Relaxed structures from a DFT study of C on O's site next to Mg on Al's site in Al2O3 (R-3c)

They can include metastable forms and reference structures, such as a clean host or a free molecule. Learned potentials proposed many of the starting structures, and made any amorphous part.

A periodic cell (Al75CMgO113, charge +1), relaxed in HSE06:
190
Lattice="4.7529 10.9763 -4.3267 7.1293 -9.6043 -4.3267 -11.8822 -1.372 -4.3267" pbc="T T T"
O -0.725 -1.468 -11.901
O 1.647 0.114 -11.902
O -0.916 1.373 -11.913
Al 0.005 0.017 -11.057
Al -0.015 -2.691 -10.574
Al -2.361 1.363 -10.606
Al 2.371 1.369 -10.563
O -4.001 1.212 -9.799
O -1.654 2.856 -9.764
O -1.762 -5.322 -9.694
O -3.872 -4.102 -9.734
O 0.93 -3.948 -9.663
O -1.662 -2.84 -9.739
O 3.126 -2.797 -9.711
O -4.015 -1.281 -9.745
O 5.486 -1.256 -9.733
O 0.734 -1.222 -9.736
O -1.448 0.004 -9.745
O 3.302 0.012 -9.716
O 0.727 1.279 -9.739
O 5.487 1.27 -9.742
O 3.111 2.862 -9.749
O -3.892 4.096 -9.689
O 0.92 4.114 -9.736
O -1.676 5.366 -9.729
Al -0.055 -5.335 -8.952
Al -4.766 -5.483 -8.884
Al -2.358 -1.37 -8.894
Al 2.374 -1.351 -8.875
Al 7.131 -1.372 -8.892
Al -4.715 2.614 -8.917
Al 4.755 2.75 -8.898
Al -0.015 2.752 -8.907
Al -2.392 6.85 -8.882
Al -4.723 -0.082 -8.456
Al -4.756 -8.228 -8.413
Al -2.422 -4.099 -8.4
Al 2.397 -4.088 -8.372
Al 0.002 0.003 -8.416
Al 4.75 0.006 -8.399
Al 9.504 -0.003 -8.417
Al -2.402 4.109 -8.413
Al 2.371 4.112 -8.423
Al -4.75 8.229 -8.405
O -5.44 1.375 -7.703
O -3.094 -8.343 -7.584
O -5.484 -6.752 -7.571
O -0.714 -6.746 -7.633
O -3.316 -5.486 -7.561
O 1.437 -5.494 -7.622
O -5.493 -4.234 -7.554
O -0.748 -4.213 -7.57
O -3.111 -2.634 -7.559
O 6.398 -2.628 -7.567
O -5.677 -1.397 -7.567
O -0.909 -1.379 -7.577
O 8.578 -1.374 -7.577
O -3.085 -0.14 -7.588
O 1.645 -0.101 -7.563
O 6.403 -0.112 -7.582
O -0.726 1.482 -7.579
O 4.018 1.498 -7.566
O 8.783 1.48 -7.6
O -3.277 2.714 -7.643
O 1.457 2.75 -7.565
O 6.205 2.754 -7.579
O -0.741 4.003 -7.588
O 4.023 4.005 -7.569
O 8.775 4.005 -7.588
O -7.882 5.623 -7.571
O -3.15 5.586 -7.557
O 1.649 5.591 -7.563
O -5.677 6.856 -7.569
O -0.936 6.852 -7.568
O -3.105 8.116 -7.566
O -0.936 -9.647 -7.546
O 4.039 -4.216 -7.535
O 1.665 -2.612 -7.537
O 3.837 -1.356 -7.547
O -5.765 3.961 -7.282
O -7.806 2.877 -7.249
Al 2.373 -6.85 -6.753
Al -6.971 1.236 -6.772
Al 7.136 1.369 -6.76
Al 4.762 5.475 -6.766
Al -7.131 -6.874 -6.733
Al -2.379 -6.852 -6.742
Al -4.75 -2.759 -6.716
Al 0.007 -2.737 -6.724
Al 4.753 -2.736 -6.71
Al 9.485 -2.73 -6.721
Al -2.376 1.345 -6.742
Al 2.369 1.375 -6.733
Al -0.019 5.483 -6.741
Al -2.371 9.581 -6.704
Al -4.763 5.54 -6.618
Al 0.002 -5.487 -6.28
Al 7.117 -1.371 -6.253
Al -0.032 2.727 -6.274
C -6.68 3.213 -6.275
Al 2.367 6.863 -6.254
Al 2.39 -9.618 -6.239
Al -4.768 -5.497 -6.242
Al 4.752 -5.485 -6.247
Al -7.13 -1.413 -6.248
Al -2.366 -1.378 -6.244
Al 2.382 -1.369 -6.235
Mg -4.625 2.67 -6.179
Al 4.763 2.739 -6.246
Al -9.505 2.752 -6.185
Al -2.379 6.863 -6.237
Al 7.131 6.851 -6.243
O 3.096 -8.119 -5.428
O 0.915 -6.86 -5.43
O 5.678 -6.861 -5.416
O -1.645 -5.606 -5.423
O 3.094 -5.599 -5.418
O 7.855 -5.6 -5.403
O -8.785 -4.007 -5.404
O -4.033 -4.022 -5.395
O 0.728 -4.012 -5.415
O 5.476 -4.009 -5.392
O -6.212 -2.752 -5.393
O -1.45 -2.751 -5.4
O 3.298 -2.74 -5.385
O -8.769 -1.48 -5.404
O -4.019 -1.513 -5.398
O 0.74 -1.487 -5.394
O 5.476 -1.489 -5.403
O -6.372 0.136 -5.401
O -1.595 0.088 -5.416
O 3.104 0.131 -5.403
O -3.735 1.235 -5.372
O 5.673 1.339 -5.447
O -8.513 1.385 -5.378
O 0.936 1.398 -5.398
O -1.666 2.635 -5.422
O 3.13 2.676 -5.359
O 0.668 4.22 -5.432
O 5.479 4.237 -5.369
O -4.019 4.332 -5.353
O -1.459 5.498 -5.402
O 3.281 5.455 -5.379
O 0.727 6.738 -5.403
O 5.475 6.75 -5.39
O 3.109 8.338 -5.408
O 0.926 9.593 -5.406
Al 4.753 -8.235 -4.587
Al -2.377 -4.124 -4.572
Al 2.371 -4.117 -4.566
Al -9.514 -0.01 -4.567
Al -4.718 -0.03 -4.552
Al 0.022 -0.001 -4.568
Al 4.756 -0.013 -4.578
Al -2.385 4.126 -4.564
Al 2.247 4.116 -4.646
Al 4.752 8.263 -4.557
Al 4.708 5.569 -4.166
Al 2.379 -6.86 -4.105
Al -4.754 -2.757 -4.079
Al 4.746 -2.755 -4.072
Al -0.002 -2.745 -4.084
Al -2.362 1.353 -4.092
Al 2.393 1.373 -4.083
Al -0.023 5.506 -4.081
Al -7.194 1.293 -4
O -5.5 1.303 -3.316
O -0.707 1.271 -3.251
O -3.102 2.856 -3.254
O 1.682 5.351 -3.266
O 1.646 -5.385 -3.246
O -0.922 -4.128 -3.233
O 3.822 -4.131 -3.229
O -3.103 -2.866 -3.238
O 1.641 -2.868 -3.234
O -5.482 -1.255 -3.241
O -0.718 -1.261 -3.238
O 4.019 -1.267 -3.238
O -3.294 -0.011 -3.214
O 1.468 0.007 -3.242
O 4.04 1.246 -3.247
O 1.732 2.897 -3.234
O -0.908 4.119 -3.245
Al -2.366 -1.379 -2.4
Al 2.37 -1.38 -2.4
Al 0.01 2.754 -2.404
Al 0.003 0.005 -1.929
O 0.926 -1.363 -1.08
O -1.64 -0.113 -1.088
O 0.744 1.497 -1.099

A periodic cell (Al75CMgO113, net moment 1 μB), relaxed in HSE06:
190
Lattice="4.7529 10.9763 -4.3267 7.1293 -9.6043 -4.3267 -11.8822 -1.372 -4.3267" pbc="T T T"
O -0.721 -1.484 -11.905
O 1.638 0.115 -11.924
O -0.923 1.379 -11.895
Al -0.001 -0.003 -11.065
Al 0.005 -2.746 -10.584
Al -2.36 1.367 -10.57
Al 2.357 1.385 -10.591
O 3.07 -2.876 -9.756
O 5.333 -1.251 -9.792
O 3.219 0.01 -9.753
O -1.637 -5.392 -9.733
O -3.792 -4.128 -9.703
O 0.913 -4.13 -9.741
O -1.618 -2.869 -9.707
O 0.712 -1.262 -9.745
O -3.952 -1.245 -9.656
O -1.443 0.004 -9.724
O 5.47 1.246 -9.72
O -3.997 1.27 -9.707
O 0.717 1.268 -9.742
O -1.645 2.858 -9.732
O 3.102 2.862 -9.749
O -3.831 4.11 -9.725
O 0.918 4.112 -9.744
O -1.651 5.382 -9.748
Mg 7.093 -1.411 -8.98
Al -4.745 -5.48 -8.891
Al 0.005 -5.498 -8.891
Al -2.328 -1.372 -8.857
Al 2.331 -1.4 -8.912
Al -4.75 2.745 -8.879
Al 0.002 2.75 -8.888
Al 4.749 2.731 -8.892
Al -2.381 6.865 -8.899
Al 4.609 -0.022 -8.473
Al -4.754 -8.226 -8.417
Al -2.36 -4.118 -8.398
Al 2.366 -4.125 -8.419
Al -4.717 0.007 -8.368
Al -0.001 0.015 -8.412
Al 9.497 -0.002 -8.419
Al -2.377 4.118 -8.4
Al 2.382 4.11 -8.422
Al -4.766 8.229 -8.436
O -0.926 -9.612 -7.582
O -3.107 -8.338 -7.579
O -0.728 -6.755 -7.573
O -5.491 -6.732 -7.576
O -3.307 -5.484 -7.565
O 1.456 -5.497 -7.569
O -5.501 -4.188 -7.617
O -0.727 -4.241 -7.561
O 4.02 -4.225 -7.573
O 1.611 -2.659 -7.572
O -5.673 -1.38 -7.598
O -0.914 -1.366 -7.559
O 3.718 -1.432 -7.623
O 1.623 -0.111 -7.567
O -0.731 1.491 -7.567
O 3.962 1.521 -7.595
O -3.291 2.748 -7.56
O 1.444 2.749 -7.578
O 6.212 2.726 -7.559
O -5.478 3.999 -7.572
O -0.73 4.01 -7.574
O 4.031 4.012 -7.577
O 8.775 3.997 -7.563
O -7.829 5.588 -7.577
O -3.114 5.599 -7.582
O 1.658 5.587 -7.605
O -5.674 6.858 -7.586
O -0.928 6.859 -7.582
O -3.129 8.116 -7.622
O 6.437 -2.692 -7.522
O -3.088 -2.637 -7.549
O 8.686 -1.376 -7.521
O -3.085 -0.104 -7.532
O -5.464 1.487 -7.547
O 8.774 1.479 -7.549
C 6.011 -0.221 -7.142
Al 4.769 -2.724 -6.811
Al -2.394 9.58 -6.751
Al -7.128 -6.89 -6.706
Al -2.375 -6.859 -6.732
Al 2.383 -6.862 -6.727
Al -0.01 -2.752 -6.725
Al 9.571 -2.781 -6.734
Al -4.746 -2.739 -6.728
Al -7.122 1.376 -6.725
Al -2.37 1.381 -6.711
Al 2.356 1.38 -6.735
Al -4.762 5.483 -6.735
Al 0.016 5.486 -6.731
Al 4.75 5.49 -6.734
Al 7.162 1.398 -6.643
Al 4.755 -5.463 -6.254
Al -7.117 -1.368 -6.255
Al 2.367 -1.372 -6.265
Al 7.382 -1.376 -6.265
Al -9.503 2.733 -6.253
Al 4.744 2.761 -6.26
Al -2.4 6.851 -6.262
Al 2.379 6.85 -6.252
Al 2.372 -9.603 -6.234
Al -4.75 -5.495 -6.242
Al 0.001 -5.498 -6.249
Al -2.375 -1.366 -6.228
Al -4.747 2.742 -6.238
Al -0.004 2.742 -6.247
Al 7.119 6.844 -6.245
O 5.564 -1.058 -5.902
O 0.774 6.632 -5.453
O 3.105 -8.104 -5.404
O 0.924 -6.865 -5.402
O 5.67 -6.836 -5.399
O -1.647 -5.6 -5.418
O 3.11 -5.582 -5.407
O 7.855 -5.589 -5.406
O -8.771 -4.008 -5.449
O -4.033 -4.005 -5.418
O 0.726 -4.008 -5.409
O 5.479 -3.913 -5.388
O -6.21 -2.744 -5.427
O -1.455 -2.745 -5.401
O 3.358 -2.707 -5.396
O -8.775 -1.489 -5.444
O -4.03 -1.483 -5.406
O 0.731 -1.49 -5.403
O -6.394 0.107 -5.411
O -1.641 0.114 -5.396
O 3.106 0.123 -5.423
O -8.581 1.366 -5.41
O -3.829 1.376 -5.395
O 0.918 1.368 -5.408
O -6.398 2.626 -5.401
O -1.648 2.633 -5.402
O 3.1 2.636 -5.405
O -4.026 4.223 -5.404
O 0.726 4.186 -5.399
O 5.492 4.235 -5.41
O -1.465 5.488 -5.414
O 3.313 5.479 -5.414
O 5.482 6.753 -5.416
O 3.105 8.343 -5.413
O 0.964 9.689 -5.402
O 5.682 1.468 -5.338
Al 4.753 -8.23 -4.566
Al -2.381 -4.123 -4.566
Al 2.356 -4.121 -4.578
Al -9.505 -0.005 -4.579
Al -4.747 0.002 -4.553
Al 0.001 -0.002 -4.564
Al 4.747 0.088 -4.578
Al -2.372 4.121 -4.568
Al 2.376 4.117 -4.571
Al 4.748 8.235 -4.574
Al 2.372 -6.871 -4.08
Al -4.755 -2.745 -4.08
Al -0.007 -2.74 -4.082
Al -7.128 1.366 -4.082
Al -2.373 1.378 -4.077
Al 2.365 1.382 -4.093
Al 0.02 5.496 -4.099
Al 4.763 5.477 -4.097
Al 4.691 -2.852 -3.999
O 1.661 -2.859 -3.265
O 4.066 -1.27 -3.321
O -3.295 0.01 -3.253
O 1.462 -0.002 -3.255
O 1.642 -5.382 -3.248
O 3.806 -4.169 -3.224
O -0.919 -4.115 -3.247
O -3.108 -2.855 -3.244
O -5.483 -1.262 -3.245
O -0.728 -1.256 -3.241
O -5.484 1.257 -3.236
O -0.722 1.267 -3.242
O 4.022 1.259 -3.242
O -3.1 2.863 -3.239
O 1.65 2.852 -3.236
O -0.923 4.126 -3.234
O 3.843 4.108 -3.246
O 1.672 5.364 -3.24
Al -2.387 -1.359 -2.39
Al 2.383 -1.373 -2.426
Al -0.004 2.751 -2.405
Al 0.003 0.005 -1.923
O 0.928 -1.376 -1.097
O -1.622 -0.091 -1.073
O 0.729 1.493 -1.086

A periodic cell (Al75CMgO113, charge -1, net moment 2 μB), relaxed in HSE06:
190
Lattice="4.7529 10.9763 -4.3267 7.1293 -9.6043 -4.3267 -11.8822 -1.372 -4.3267" pbc="T T T"
O -0.733 -1.485 -11.9
O 1.632 0.115 -11.917
O -0.907 1.388 -11.892
Al -0.005 -0.005 -11.064
Al -0.009 -2.748 -10.581
Al -2.346 1.389 -10.574
Al 2.356 1.383 -10.59
O 3.071 -2.872 -9.752
O 5.327 -1.259 -9.839
O 3.22 0.007 -9.754
O 5.443 1.28 -9.793
O -1.645 -5.383 -9.732
O -3.815 -4.12 -9.708
O 0.911 -4.127 -9.74
O -1.627 -2.862 -9.703
O 0.711 -1.263 -9.741
O -1.448 0.007 -9.722
O -3.994 1.281 -9.71
O 0.717 1.268 -9.738
O -1.643 2.868 -9.731
O 3.099 2.862 -9.747
O -3.833 4.119 -9.735
O 0.919 4.116 -9.741
O -1.653 5.38 -9.74
O -3.986 -1.245 -9.649
Mg 7.089 -1.402 -9.014
Al -4.754 -5.484 -8.892
Al -0.002 -5.492 -8.892
Al -2.352 -1.373 -8.867
Al 2.341 -1.393 -8.902
Al 4.754 2.73 -8.895
Al -4.751 2.751 -8.885
Al 0.003 2.752 -8.889
Al -2.387 6.867 -8.906
Al 4.646 -0.036 -8.507
Al -4.751 -8.225 -8.419
Al -2.374 -4.117 -8.405
Al 2.373 -4.121 -8.414
Al -4.739 -0.007 -8.371
Al -0.004 0.01 -8.414
Al 9.469 -0.009 -8.404
Al -2.375 4.121 -8.413
Al 2.384 4.108 -8.421
Al -4.775 8.23 -8.434
O -0.936 -9.61 -7.593
O -3.105 -8.338 -7.578
O -0.726 -6.754 -7.574
O -5.479 -6.745 -7.57
O -3.296 -5.49 -7.567
O 1.455 -5.492 -7.571
O -5.478 -4.226 -7.567
O -0.729 -4.237 -7.563
O 4.02 -4.226 -7.569
O 1.62 -2.648 -7.579
O -5.673 -1.373 -7.554
O -0.918 -1.367 -7.56
O 3.767 -1.406 -7.592
O 1.629 -0.114 -7.569
O -5.471 1.488 -7.556
O -0.731 1.489 -7.568
O 3.986 1.505 -7.598
O 1.45 2.743 -7.579
O -3.294 2.753 -7.566
O 6.217 2.759 -7.554
O -5.484 4.003 -7.573
O -0.729 4.006 -7.573
O 4.029 4.007 -7.577
O 8.784 4.017 -7.569
O -7.854 5.592 -7.57
O -3.118 5.596 -7.579
O 1.659 5.584 -7.6
O -5.685 6.858 -7.58
O -0.928 6.851 -7.585
O -3.138 8.115 -7.632
O 6.4 -2.665 -7.514
O -3.092 -2.637 -7.546
O 8.635 -1.358 -7.501
O -3.093 -0.103 -7.538
C 6.272 -0.021 -7.521
O 8.817 1.512 -7.548
Al -2.394 9.584 -6.773
Al -2.374 -6.858 -6.731
Al 2.38 -6.86 -6.727
Al -7.13 -6.85 -6.732
Al -0.007 -2.75 -6.724
Al -4.748 -2.746 -6.723
Al 4.765 -2.726 -6.739
Al 9.514 -2.745 -6.724
Al -7.128 1.371 -6.73
Al -2.375 1.381 -6.719
Al 2.372 1.372 -6.737
Al -4.768 5.486 -6.732
Al 0.015 5.481 -6.727
Al 4.754 5.482 -6.731
Al 7.204 1.425 -6.645
Al -7.13 -1.373 -6.255
Al 2.372 -1.376 -6.26
Al -9.504 2.745 -6.255
Al 4.758 2.734 -6.258
Al -2.405 6.845 -6.273
Al 7.123 6.858 -6.255
Al 2.369 -9.599 -6.241
Al -4.752 -5.488 -6.25
Al 0.003 -5.492 -6.248
Al 4.754 -5.478 -6.249
Al -2.375 -1.367 -6.233
Al 7.193 -1.361 -6.242
Al -4.752 2.744 -6.243
Al -0.001 2.737 -6.247
Al 2.379 6.848 -6.249
O 3.105 -8.107 -5.405
O 0.921 -6.86 -5.406
O 5.676 -6.855 -5.408
O -1.645 -5.6 -5.415
O 3.103 -5.594 -5.408
O 7.858 -5.595 -5.409
O -8.787 -4.009 -5.429
O -4.025 -4.006 -5.407
O 0.726 -4.008 -5.406
O 5.473 -4.01 -5.388
O -6.209 -2.744 -5.414
O -1.455 -2.745 -5.4
O 3.296 -2.741 -5.41
O -8.787 -1.481 -5.427
O -4.023 -1.485 -5.403
O 0.727 -1.488 -5.407
O 5.492 -1.48 -5.399
O -6.401 0.112 -5.408
O -1.641 0.116 -5.402
O 3.11 0.111 -5.417
O -8.584 1.374 -5.412
O -3.831 1.378 -5.406
O 0.924 1.364 -5.412
O 5.682 1.409 -5.355
O -6.402 2.632 -5.407
O -1.651 2.634 -5.406
O 3.106 2.63 -5.41
O -4.028 4.224 -5.405
O 0.724 4.183 -5.403
O 5.488 4.226 -5.407
O -1.466 5.489 -5.412
O 3.309 5.475 -5.412
O 0.771 6.629 -5.449
O 5.478 6.749 -5.41
O 3.099 8.338 -5.407
O 0.981 9.695 -5.433
Al 4.76 -8.234 -4.566
Al -2.379 -4.124 -4.562
Al 2.377 -4.111 -4.57
Al -9.506 0 -4.578
Al -4.747 0.001 -4.56
Al 0.003 -0.002 -4.564
Al 4.764 0.005 -4.577
Al -2.372 4.125 -4.563
Al 2.37 4.112 -4.572
Al 4.737 8.233 -4.568
Al 2.378 -6.859 -4.084
Al -4.754 -2.75 -4.082
Al -0.006 -2.744 -4.083
Al 4.756 -2.741 -4.093
Al -7.128 1.369 -4.088
Al -2.373 1.379 -4.084
Al 2.382 1.371 -4.093
Al 0.006 5.512 -4.086
Al 4.75 5.483 -4.092
O 1.644 -2.855 -3.251
O -5.479 -1.26 -3.258
O 4.026 -1.259 -3.25
O -3.292 0.015 -3.264
O 1.457 -0.001 -3.251
O -5.478 1.267 -3.251
O 1.65 -5.373 -3.245
O -0.919 -4.12 -3.244
O 3.829 -4.111 -3.246
O -3.106 -2.858 -3.241
O -0.73 -1.258 -3.243
O -0.721 1.267 -3.249
O 4.025 1.259 -3.243
O -3.102 2.86 -3.242
O 1.654 2.85 -3.243
O -0.92 4.12 -3.245
O 3.837 4.111 -3.247
O 1.658 5.369 -3.239
Al -2.385 -1.354 -2.39
Al 2.378 -1.374 -2.415
Al 0.001 2.751 -2.409
Al 0.004 0.006 -1.924
O 0.918 -1.376 -1.09
O -1.615 -0.092 -1.076
O 0.733 1.492 -1.089

A periodic cell (Al75CMgO113, charge +1), relaxed in DD-r2SCAN (32.2% exact exchange):
190
Lattice="4.7188 10.8976 -4.2966 7.0782 -9.5354 -4.2966 -11.797 -1.3622 -4.2966" pbc="T T T"
O -0.72 -1.457 -11.82
O 1.635 0.112 -11.82
O -0.908 1.363 -11.831
Al 0.005 0.017 -10.981
Al -0.014 -2.672 -10.502
Al -2.344 1.354 -10.533
Al 2.355 1.359 -10.492
O -3.844 -4.073 -9.667
O -1.649 -2.819 -9.673
O -3.985 -1.272 -9.678
O 0.729 -1.214 -9.67
O 5.447 -1.247 -9.667
O -1.438 0.004 -9.678
O 3.278 0.011 -9.651
O -3.972 1.205 -9.731
O 0.723 1.27 -9.673
O 5.449 1.261 -9.676
O -1.641 2.835 -9.697
O 3.09 2.84 -9.683
O 0.914 4.084 -9.67
O -1.662 5.328 -9.663
O -1.747 -5.284 -9.627
O 0.923 -3.922 -9.598
O 3.104 -2.778 -9.646
O -3.863 4.068 -9.624
Al -0.055 -5.295 -8.886
Al -4.681 2.599 -8.853
Al -4.731 -5.444 -8.823
Al -2.341 -1.36 -8.833
Al 7.08 -1.362 -8.831
Al 2.358 -1.342 -8.814
Al -0.013 2.732 -8.844
Al 4.721 2.73 -8.836
Al -2.374 6.801 -8.821
Al -4.721 -8.169 -8.357
Al -4.688 -0.08 -8.399
Al 0.003 0.003 -8.359
Al 9.437 -0.003 -8.361
Al -2.382 4.08 -8.357
Al 2.355 4.082 -8.367
Al -2.405 -4.07 -8.343
Al 2.38 -4.059 -8.318
Al 4.716 0.006 -8.343
Al -4.716 8.169 -8.348
O -0.708 -6.698 -7.582
O 1.428 -5.454 -7.57
O -5.402 1.365 -7.649
O -3.25 2.695 -7.59
O -0.928 -9.578 -7.496
O -3.071 -8.282 -7.533
O -5.445 -6.704 -7.519
O -3.291 -5.446 -7.509
O -5.453 -4.203 -7.503
O -0.744 -4.181 -7.517
O 4.009 -4.185 -7.485
O -3.088 -2.615 -7.508
O 1.653 -2.595 -7.487
O 6.352 -2.611 -7.516
O -5.634 -1.387 -7.515
O -0.901 -1.369 -7.526
O 8.518 -1.364 -7.526
O 3.811 -1.347 -7.497
O -3.062 -0.138 -7.536
O 1.634 -0.099 -7.512
O 6.358 -0.111 -7.53
O -0.719 1.471 -7.527
O 3.99 1.487 -7.515
O 8.72 1.469 -7.548
O 1.449 2.73 -7.514
O 6.162 2.734 -7.527
O -0.735 3.975 -7.536
O 3.994 3.977 -7.518
O 8.713 3.976 -7.536
O -3.125 5.546 -7.506
O 1.638 5.55 -7.512
O -7.824 5.58 -7.518
O -5.635 6.806 -7.518
O -0.927 6.803 -7.517
O -3.083 8.058 -7.515
O -7.752 2.854 -7.207
O -5.715 3.932 -7.239
Al -7.079 -6.825 -6.686
Al -2.361 -6.803 -6.695
Al 2.357 -6.8 -6.706
Al -4.715 -2.739 -6.67
Al 0.007 -2.716 -6.677
Al 4.719 -2.717 -6.665
Al 9.417 -2.711 -6.674
Al -6.926 1.226 -6.729
Al -2.358 1.336 -6.695
Al 2.354 1.365 -6.687
Al 7.085 1.359 -6.713
Al -0.018 5.444 -6.695
Al 4.728 5.436 -6.718
Al -2.354 9.512 -6.659
Al -4.727 5.497 -6.576
Al 2.373 -9.548 -6.199
Al -4.732 -5.457 -6.2
Al 0.003 -5.447 -6.237
Al 4.719 -5.446 -6.206
Al -7.077 -1.402 -6.206
Al -2.349 -1.368 -6.203
Al 2.365 -1.359 -6.195
Al 7.067 -1.361 -6.212
Al -0.03 2.708 -6.232
Al 4.73 2.72 -6.205
C -6.631 3.188 -6.233
Al -2.361 6.813 -6.196
Al 2.351 6.813 -6.212
Al 7.08 6.803 -6.202
Al -9.437 2.733 -6.144
Mg -4.59 2.651 -6.144
O 3.075 -8.061 -5.391
O 0.908 -6.81 -5.394
O 5.637 -6.812 -5.38
O -1.632 -5.565 -5.387
O 3.073 -5.558 -5.382
O 7.799 -5.559 -5.367
O -8.721 -3.978 -5.368
O -4.003 -3.993 -5.359
O 0.724 -3.984 -5.378
O 5.438 -3.981 -5.357
O -6.167 -2.732 -5.357
O -1.44 -2.731 -5.364
O -8.704 -1.468 -5.368
O -3.989 -1.501 -5.362
O 0.735 -1.476 -5.358
O 5.438 -1.478 -5.367
O -6.326 0.136 -5.367
O -1.583 0.087 -5.38
O 3.083 0.128 -5.367
O 5.632 1.329 -5.409
O 0.93 1.387 -5.361
O -1.652 2.616 -5.385
O 0.667 4.19 -5.394
O -1.449 5.458 -5.366
O 0.723 6.69 -5.367
O 5.437 6.702 -5.355
O 3.088 8.277 -5.371
O 0.919 9.525 -5.37
O 3.274 -2.72 -5.35
O -3.709 1.228 -5.337
O -8.452 1.376 -5.343
O 3.109 2.656 -5.324
O 5.441 4.206 -5.333
O -3.99 4.298 -5.319
O 3.258 5.417 -5.343
Al 4.719 -8.176 -4.555
Al 2.235 4.086 -4.612
Al -2.359 -4.094 -4.541
Al 2.355 -4.087 -4.535
Al -9.445 -0.01 -4.536
Al -4.684 -0.029 -4.522
Al 0.022 -0.001 -4.537
Al 4.722 -0.014 -4.547
Al -2.367 4.095 -4.534
Al 4.719 8.203 -4.526
Al 2.362 -6.811 -4.078
Al -4.719 -2.737 -4.053
Al -0.001 -2.726 -4.057
Al -2.345 1.343 -4.065
Al 2.376 1.362 -4.057
Al -0.022 5.466 -4.055
Al 4.677 5.528 -4.137
Al 4.713 -2.735 -4.046
Al -7.141 1.283 -3.975
O -5.46 1.293 -3.293
O 1.635 -5.347 -3.225
O -0.914 -4.098 -3.212
O 3.796 -4.101 -3.209
O -3.081 -2.844 -3.217
O 1.629 -2.846 -3.213
O -0.713 -1.253 -3.216
O 3.991 -1.259 -3.217
O -5.443 -1.246 -3.221
O -3.269 -0.011 -3.193
O 1.459 0.007 -3.221
O 4.01 1.236 -3.226
O -0.702 1.262 -3.229
O -3.08 2.835 -3.233
O 1.719 2.874 -3.212
O -0.9 4.089 -3.224
O 1.67 5.314 -3.244
Al -2.348 -1.369 -2.384
Al 2.354 -1.37 -2.384
Al 0.01 2.734 -2.388
Al 0.004 0.005 -1.918
O 0.92 -1.353 -1.073
O -1.627 -0.112 -1.081
O 0.74 1.485 -1.092
